{"formula": "La(CN2)F", "sg": "Cmcm", "case": "(100) surface, ending in La(CN2)F over La(CN2)F, from the bulk band edges", "xc": "HSE06", "ionization potential (IP) [eV]": 5.43}
{"formula": "C28H16Cu2FeN12", "sg": "#2", "case": "P_N, Wyckoff position 2i (0.12, 0.09, 0.86), chemical potentials set by the decomposition products", "xc": "r²SCAN+rVV10 with HSE06 band edges", "defect formation energy at mid-gap [eV]": 2.31}
{"formula": "rhombohedral LaAlO3", "case": "H_i migration, q = -1", "xc": "HSE06", "remark": "this method missed its lab check", "Em in the (0 0 1) plane [eV]": 1.05}
{"formula": "Ba2Al2O5", "sg": "#74", "case": "Cr_Al, 4e (0, 0.25, 0.07), under optimal growth conditions for forming this defect", "xc": "r²SCAN with HSE06 band edges", "remark": "The perfect crystal gains by a distortion that a defect or a carrier set off in another calculation, so it is probably unstable at 0 K, and these numbers are for the undistorted form", "charge-state -3 formation energy (EF at the VB maximum) [eV]": 11.56}
{"formula": "MgGa2TeO6", "sg": "C2/c", "case": "(110) surface, ending in O over Ga and O, from the bulk band edges", "xc": "r2SCAN", "EA [eV]": 3.90}
{"formula": "CaTa2O(P4O13)(P2O7)", "sg": "#12", "case": "Cl_O, Wyckoff 4i, x = 0.28, y = 0, z = 0.46, growth conditions giving the defect its lowest formation energy", "xc": "r²SCAN with HSE06 band edges", "remark": "further charges may be stable", "charge-state +1 formation energy (EF at the VB maximum) [eV]": -3.29, "charge-state 0 formation energy (EF at the VB maximum) [eV]": 0.35}
{"formula": "Be2Si2As3P", "sg": "#5", "case": "O_As, 2a (0, 0.24, 0), allowed μi giving the lowest defect ΔHf", "xc": "r²SCAN with HSE06 band edges", "charge-state +1 formation energy (EF at the VB maximum) [eV]": 2.49, "charge-state -1 formation energy (EF at the VB maximum) [eV]": 4.68, "charge-state -2 formation energy (EF at the VB maximum) [eV]": 6.85}
{"formula": "4H-SiC", "sg": "#186", "case": "nearest-neighbor P_C–F_C pair", "xc": "HSE06", "pair binding energy (Fermi level in the middle of the gap, energy released on pairing) [eV]": 0.64, "pair binding energy (Fermi level at the conduction band minimum, energy released on pairing) [eV]": 1.61, "pair binding energy (neutral pair from neutral constituents, energy released on pairing) [eV]": 1.72}
{"formula": "Cd2Zn2TeSe3", "sg": "C2", "case": "(101) surface, ending in ZnSe over Cd2TeSe", "xc": "r²SCAN+rVV10", "E_surf [J/m2]": 0.47}
{"formula": "SrCaTeSe", "sg": "#160", "case": "v_Te, in the growth environment that most promotes this defect", "xc": "r²SCAN+rVV10 with HSE06 band edges", "remark": "further charges may be stable", "charge-state +2 formation energy (EF at the VB maximum) [eV]": -2.58, "charge-state +1 formation energy (EF at the VB maximum) [eV]": -1.45, "charge-state 0 formation energy (EF at the VB maximum) [eV]": 0.63}
{"formula": "PrOBr", "sg": "#129", "case": "v_O", "xc": "r²SCAN+rVV10 with HSE06 band edges", "remark": "further charges may be stable", "no-phonon line energy for electron trapping by the defect in charge state +2 [eV]": 2.93, "lattice relaxation energy for electron capture by the +2 charge state [eV]": 0.74, "mean phonon energy Eph for capture of an electron by the +2 charge state [meV]": 33, "S (Huang–Rhys, lower bound) for e⁻ capture at q = +2": 22.4, "classical barrier for nonradiative electron capture in the +2 charge state [eV]": 1.60, "PL band maximum ħω_max for radiative capture of a CBM electron in charge state +2 [eV]": 2.18}
{"formula": "Ge2Sb2Te5", "sg": "#164", "xc": "r²SCAN+rVV10", "E_exf [meV/Å^2]": 18.8, "E_exf [meV/atom]": 32, "monolayer ionization potential [eV]": 5.11}
{"formula": "Sc6RhTe2", "sg": "#189", "case": "(11-20) slab, terminated by Sc over 2 Sc", "xc": "r2SCAN", "E_vac − EF [eV]": 3.19}
{"formula": "AgCuNi2F8", "sg": "#65", "xc": "r2SCAN", "magnetic polarization J [T]": 0.16, "spin polarization at the Fermi level [%]": 100}
{"formula": "Bi2InS4Cl", "sg": "C2/m", "case": "(20-3) surface, ending in S over half a plane of Cl, S and Bi", "xc": "r²SCAN+rVV10", "E_surf [J/m2]": 0.35}
{"formula": "PrYbSe3", "sg": "#63", "case": "(0 2 1) slab, terminated by a half-occupied layer of Yb over Se", "xc": "r²SCAN+rVV10", "isotropic surface stress f (tensile positive) [N/m]": -0.3}
{"formula": "CuGePS", "sg": "#160", "case": "Ge_Cu, in the growth environment that most promotes this defect", "xc": "r²SCAN with HSE06 band edges", "remark": "further charges may be stable", "charge-state +3 formation energy (EF at the VB maximum) [eV]": 1.55, "charge-state +2 formation energy (EF at the VB maximum) [eV]": 1.57, "charge-state +1 formation energy (EF at the VB maximum) [eV]": 1.62, "charge-state 0 formation energy (EF at the VB maximum) [eV]": 2.24}
{"formula": "Hg2CdZnS4", "sg": "#121", "case": "Li_Hg", "xc": "HSE06", "(+1/-1) thermodynamic transition level above the valence band edge [eV]": 0.36, "(+1/-1) thermodynamic transition level below the conduction band edge [eV]": 1.01}
{"formula": "HfZrO4", "case": "Cu migration by the interstitial mechanism, ordered ferroelectric, charge +2, unpaired electrons: 1", "xc": "RPA+ on HSE06's orbitals", "remark": "this method missed its lab check", "activation energy for migration along [1 0 0] [eV]": 1.95}
{"formula": "ordered Sr0.2Ca0.8O", "sg": "#12", "case": "v_Sr", "xc": "HSE06", "remark": "further charges may be stable", "(+2/-1) thermodynamic transition level above the valence band edge [eV]": 0.53, "(+2/-1) thermodynamic transition level below the conduction band edge [eV]": 4.63, "(-1/-2) thermodynamic transition level above the valence band edge [eV]": 0.79, "(-1/-2) thermodynamic transition level below the conduction band edge [eV]": 4.37}
{"formula": "BiTe2Br4", "sg": "#2", "case": "(-1 1 1) slab, terminated by Br over Br and Br", "xc": "r²SCAN+rVV10", "E_surf [J/m2]": 0.18}
{"formula": "monoclinic ZrO2", "sg": "#14", "case": "nearest-neighbor Ti_Zr–Si_Zr pair", "xc": "HSE06", "pair binding energy (Fermi level in the middle of the gap, energy released on pairing) [eV]": 0.30, "pair binding energy (neutral pair from neutral constituents, energy released on pairing) [eV]": 0.30}
{"formula": "Bi1.889In0.111Se3", "sg": "#166", "case": "random solid solution", "xc": "HSE06", "energy gap to the conduction band edge at the zone-boundary point k = (0, 0, 1.5) [eV]": 1.15}
{"formula": "MnNbSe4", "sg": "#10", "xc": "r²SCAN+rVV10", "V/N [Å³/atom]": 22.4}
{"formula": "α-quartz SiO2", "sg": "#154", "case": "nearest-neighbor v_O–C_O pair", "xc": "HSE06", "remark": "C_O–v_O(0) has rearranged away from the named sites", "pair binding energy (Fermi level in the middle of the gap, energy released on pairing) [eV]": 0.99, "pair binding energy (neutral pair from neutral constituents, energy released on pairing) [eV]": 0.99}
{"formula": "Ba2P2TeO9", "sg": "#2", "case": "N_O, Wyckoff position 2i (0.47, 0.7, 0.81)", "xc": "r²SCAN with HSE06 band edges", "(+1/0) thermodynamic transition level above the valence band edge [eV]": 0.98, "(+1/0) thermodynamic transition level below the conduction band edge [eV]": 4.18, "(0/-1) thermodynamic transition level above the valence band edge [eV]": 1.61, "(0/-1) thermodynamic transition level below the conduction band edge [eV]": 3.55}
{"formula": "anatase (TiO2)", "case": "Y_Ti", "xc": "HSE06", "remark": "the host may rearrange around Y_Ti(+1); shallow levels aren't counted", "maximum stable charge [e]": 1}
{"formula": "wurtzite GaN", "sg": "#186", "case": "Ti_i migration, q = +3, unpaired electrons: 1", "xc": "HSE06", "Em in the (0 0 1) plane [eV]": 2.00}
{"formula": "Sr3Al2P4", "sg": "C2/c", "case": "interstitial Sr, in the growth that favours it most", "xc": "r²SCAN with HSE06 band edges", "defect formation energy at mid-gap [eV]": 2.77}
{"formula": "Ba3Bi2(PO4)4", "sg": "C2/c", "case": "Pb on Bi's site, in the growth that favours it most", "xc": "r²SCAN with HSE06 band edges", "charge-state +1 formation energy (EF at the VB maximum) [eV]": 0.13, "charge-state -1 formation energy (EF at the VB maximum) [eV]": 2.35}
{"formula": "Sr2BiScO6", "sg": "#14", "case": "Li_Sr", "xc": "r²SCAN with HSE06 band edges", "remark": "further charges may be stable", "(+2/+1) thermodynamic transition level above the valence band edge [eV]": 0.79, "(+2/+1) thermodynamic transition level below the conduction band edge [eV]": 2.91, "(+1/-1) thermodynamic transition level above the valence band edge [eV]": 0.86, "(+1/-1) thermodynamic transition level below the conduction band edge [eV]": 2.85}
{"formula": "La2O(CN2)2", "sg": "C2/c", "case": "(100) surface, ending in N over C, from the bulk band edges", "xc": "HSE06", "ionization potential (IP) [eV]": 7.25}